Simulation summary

Compound & Symmetry & System & Method & Result \\
\hline
MnCo$_{2}$Ge & P4/mmm, No. 123 & Ge-site Si, 25% Si & DFT-r2SCAN & density of states within about 0.4 eV of the Fermi level 0.395 states/eV per atom; spin polarisation near the Fermi level 55.54 %; net spin moment of the cell 20 μB; largest spin moment on one atom 3.223 μB \\
BaSrZnP2 & Cmc2_1 & (010) facet, 8.3 Å film & PET-OMAD-S+D3(BJ) (machine-learned potential) & surface energy 1.0 J/m2 \\